First-principles data

Crystal; Space group; Case; Theory; Remark; Result
wurtzite zinc oxide; #186; Os substitutional on Zn, charge +3, spin 1/2, about Cs symmetry, nucleus: Zn with 4 O at 1.95 to 2.08 Å, 3.43 Å from the atom with the most spin; DFT-HSE06; -; "quadrupole coupling constant of ⁶⁷Zn 14.9 MHz; η 0.19; atomic spin population (Voronoi partitioning) 0.006 electrons; N_s↑ − N_s↓ in the atom's PAW sphere 0.002 electrons; local p-channel spin population (PAW-sphere projection) 0.003 electrons; atomic d spin population ρ_d (PAW sphere) 0.002 electrons"
(101)-oriented α-cristobalite SiO2 with 4.9 × 10¹⁴ surface Cl atoms/cm²; -; "C atom (in CH3; bonded to 3 H, and to Si of the surface) of reacted GaMe3 (split into C2H6ClGa (with Cl from the slab, with no bond to the surface) and CH3 (on Si)), coverage 0.61 per nm²"; r2SCAN ΔSCF on r2SCAN+rVV10 geometries; "its lab check passed, but had no case like this; other products may be lower"; C 1s binding energy (referenced to the vacuum level of the adsorbate-free surface, calibrated to one measured line) 289.63 eV
2H-molybdenum disulphide; -; N substitutional on S paired with a Re substitutional on Mo, 2H polytype, at the measured lattice, charge 0, Cs symmetry, local vibrational mode: the highest of 4; RPBE; -; harmonic frequency 569 cm^-1
InSb:Ge (F-43m, N_Ge = 9.0×10²⁰ cm⁻³, 6.25% of In sites); -; periodic array of neutral dopants, at the undoped r2SCAN+rVV10 lattice, no spin-orbit coupling; TASK on r2SCAN geometries; not checked against measurements; cell volume times rms matrix element of the dopant potential between conduction states separated by 0.96 Å⁻¹ and lying 0.72 eV from the band edge 150 eV Å³
O vacancy near the amorphous La2O3/amorphous SiO2 interface; -; 4.9 Å into the amorphous La2O3 from interface 1, at a site bonded to 4 La; DFT-HSE06; "one site in one model; shallow levels aren't counted; includes a wider rearrangement of the stack; the carrier is trapped on other atoms nearby; a lower structure may be missing"; "energetically favored charge state with the Fermi level at the top of the valence band of amorphous La2O3 2 e; q(E_F = E_CBM), a-La2O3 -2 e"
Zn(C2H5)(acac) adsorbed on Pt(111); -; acac: acetylacetonate; rev-vdW-DF2; "a bond is so stretched that an adsorbate may be little more than its pieces; a pose with a barely broken bond is lower; some starts fell apart, so it may be short-lived"; "ΔE_ZPE,ads -0.02 eV; net Bader charge of the adsorbate 0.38 e; work-function difference between the surface with and without the adsorbate, one adsorbate per 1.69 nm² -1.04 eV; harmonic ν_max of the adsorbate 3048 cm^-1"
bare m-HfO2(-111) surface; -; ligand transfer O* + Htfac → O-H* + tfac* (tfac = trifluoroacetylacetonate), which hands tfac to a top Hf atom (originally bonded to 6 O), 1.31 nm² cell; r2SCAN+rVV10; -; "ΔZPE of adsorption before reaction 0.01 eV; ΔZPE of reaction (separated reactants → product) -0.01 eV"
wurtzite GaN; P63mc; Fe on Ga's site next to interstitial Be, charge +1, Cs symmetry, local vibrational mode: the 2nd highest of 7; PBEsol at r2SCAN's lattice; may lie within the host's longitudinal optical band; harmonic frequency 766 cm^-1
β-Si3N4(0001) surface with 6.0 NH2 and 6.0 NH groups per nm²; -; "N atom (in a molecule with no bond to the surface; bonded to 2 C and Mo; accepting an H bond from N; one of 2 alike) of intact adsorbed Mo(NtBu)2(NMe2)2, coverage 0.67 per nm²"; r2SCAN on r2SCAN+rVV10 geometries; -; "ground-state partial charge on N from Bader analysis -1.22 e; N Bader charge (core-hole state, incl. hole charge) -1.17 e; ΔN_Bader of the adsorbate (core-hole state minus ground state, overestimates charge transfer) 0.06"
ordered Hf0.5Zr0.5O2; #7; W substitutional on Hf paired with a missing O atom, polar orthorhombic phase, Hf and Zr in alternate (001) planes, charge 0, spin 1, on the O site with 2 Hf and 2 Zr at a mean 2.19 Å, about C1 symmetry, nucleus: W with 6 O at 2.07 to 2.17 Å, part of the defect and with the most spin; r2SCAN on HSE06 geometries; "transition-metal guests' couplings missed their lab check; the orbital term is left out, and may be large; the isotropic part lacks core polarization; in a test radical the isotropic part was over 25% off the all-electron value"; ¹⁸³W anisotropic HFCC (A∥ − A_iso)/2 6.13 MHz
amorphous In2O3; -; "O atom (bonded to 4 In; 3.97 Å from the defect) at an O vacancy (charge +2; the missing O was bonded to 3 In; nearest metals In at 2.2 Å, In at 2.4 Å, In at 2.6 Å, In at 3.0 Å and In at 3.4 Å)"; LAK on r2SCAN geometries; "such values missed their lab check; a learned potential made the glass"; C_Q (e²qQ/h) of ¹⁷O 1.91 MHz
HCl-modified H:Si0.5Ge0.5(100)-(2×1) (2.4 added HCl/nm², originally one H per dimer atom); -; recoil ejection of H from the surface, kick along the outward normal to the H atom, which has 1 H-Ge bond to the surface and lies 1.84 Å below the highest atom, 1.22 nm² cell at 0 K, one trajectory after a recoil of 3.322 eV; r2SCAN molecular dynamics; -; "H height change z(2.26 fs) − z(0) 0.53 Å; H height change z(5.28 fs) − z(0) 1.05 Å; H height change z(9.81 fs) − z(0) 1.56 Å; H height change z(16.26 fs) − z(0) 2.06 Å; H height change z(24.59 fs) − z(0) 2.54 Å"
HfSiO4; I41/amd; Ni on Hf's site, charge 0, spin 1, about C1 symmetry, nucleus: Si with 4 O at 1.61 to 1.64 Å, 3.58 Å from the atom with the most spin; DFT-HSE06; the isotropic part lacks core polarization; "smallest-magnitude principal value of the ²⁹Si hyperfine tensor -4.57 MHz; median-magnitude eigenvalue of A(²⁹Si) -4.63 MHz; silicon-29 hyperfine interaction along the principal axis of strongest coupling -6.86 MHz"
ZnTe:P (F-43m, N_P = 2.8×10²⁰ cm⁻³, 1.56% of Te sites); -; periodic array of neutral dopants, at the undoped r2SCAN+rVV10 lattice; DFT-r2SCAN; the same calculation in HSE06 missed its lab check; spin-orbit correction to the optical mass of the rigid-band host at equal hole concentration 6 %
gas-phase ligand metathesis Nb(N(CH3)2)5 + SiH2Cl2 ⟶ Nb(N(CH3)2)4Cl + SiH2ClN(CH3)2; -; -; PW6B95-D3(BJ)//ωB97X-D3(BJ); not checked against measurements; enthalpy of reaction at 298 K -75.3 kJ/mol
quartz-type germania; -; As interstitial; DFT-HSE06; "a lower state may be missing; a charge may not be stable; an unsure finite-size correction; the carriers may be the host's own; the host's gap may be too narrow; this method missed its lab check"; ε(+5/+3) − E_v 0.22 eV
Ti(CH3)Cl3(ads) → TiCl3(ads) + CH3(ads) on the Al-terminated (110) surface of Al3Ti at a C2H5 precoverage of 5.7 nm⁻²; -; 1.4 nm² cell; harmonic transition-state theory on r2SCAN+rVV10//rev-vdW-DF2; "the same calculation in rev-vdW-DF2 missed its lab check on clean surfaces' barriers; an adsorbed state may be short-lived; the program warned about an electronic state; the layer rearranges into a higher form than its reference, and a lower one may exist; a lower path may have been missed; only an estimate, as no saddle converged; may be too fast, as any rise to the separated fragments isn't counted"; "base-10 logarithm of the forward reaction rate constant in s⁻¹ at 200 °C -6.2; base-10 logarithm of the forward reaction rate constant in s⁻¹ at 300 °C -3.0; base-10 logarithm of the forward reaction rate constant in s⁻¹ at 400 °C -0.7"
Σ5 (210)[001] symmetric tilt coincidence-site-lattice boundary in CsCl-type RuAl with Co occupying the Al site; -; one solute atom per 1.19 nm²; RPBE; not checked against measurements; segregation energy at the most stable site, relative to a substitutional site in bulk RuAl (negative = favorable segregation) -0.25 eV
AlN(0001) surface precovered with 3/4 ML OH and 1/4 ML H2O atop Al, with 1.0 HF per nm² then adsorbed; -; 1.00 nm² cell; r2SCAN+rVV10; "a rebuilt layer, which a real surface needn't reach; the polar slab has an unscreened field; the starting surface has a lower form"; ΔV_vac relative to the unmodified surface, referenced to the bulk-like potential in the slab interior 0.67 eV
cubic diamond (carbon); -; substitutional Zr atom, net spin 0 μB at charge 0 and 1 μB at charge -1; DFT-HSE06; such values missed their lab check; "lattice relaxation energy in charge state 0, starting from the relaxed structure of charge state -1 0.15 eV; Huang–Rhys factor S for relaxation in charge state 0 from the geometry of charge state -1 5.5; 1D effective phonon energy ħΩ, charge 0, 0/-1 CCD 28 meV; lattice relaxation energy in charge state -1, starting from the relaxed structure of charge state 0 0.62 eV; Huang–Rhys factor S for relaxation in charge state -1 from the geometry of charge state 0 28; 1D effective phonon energy ħΩ, charge -1, 0/-1 CCD 23 meV"
(0001)-oriented wurtzite Al0.67Sc0.33N between short-circuited titanium-terminated TiN(111) electrodes; -; 8 cation planes thick, ordered alloy with zigzag chains of the rarer cation, rock-salt TiN strained to fit the film, abrupt single-domain model, polarized from bottom to top, with one added H atom in the layer of cation plane 6 from the bottom, one per 55 Å², neutral cell; RPBE on r2SCAN+rVV10 geometries; "not checked against measurements; the electrode is strained by up to 5.6%"; added-H formation energy with H2 at 0 K as reference, no corrections 1.25 eV
gaseous RhCp(cod); -; name: (1,5-cyclooctadiene)(cyclopentadienyl)rhodium; G0W0@ωB97X-D3(BJ)//ωB97X-D3(BJ); not checked against measurements; "binding energy of occupied level 13 counted down from the HOMO, degenerate levels counted once 13.0 eV; binding energy of occupied level 14 counted down from the HOMO, degenerate levels counted once 13.0 eV; binding energy of occupied level 15 counted down from the HOMO, degenerate levels counted once 13.7 eV; binding energy of occupied level 16 counted down from the HOMO, degenerate levels counted once 14.3 eV; binding energy of occupied level 17 counted down from the HOMO, degenerate levels counted once 15.0 eV; binding energy of occupied level 18 counted down from the HOMO, degenerate levels counted once 15.3 eV"
VN; P-6m2; Ni migration by the vacancy mechanism, on N's site, paired with a vacancy of N; optB86b-vdW on r2SCAN geometries; "the same calculation in r2SCAN missed its lab check; a lower path may be missing"; activation energy for diffusion with a frozen-in vacancy concentration 2.25 eV
wurtzite AlN with Ca on 6.25% of the cation sites and compensating vacancies on 2.08% of the N sites; -; stress-free, one quasi-random Al45Ca3N47 cell, lowest unconstrained path found for polarization reversal in 48 formula units; r2SCAN+rVV10; not checked against measurements; polarisation switching barrier 74.6 meV per formula unit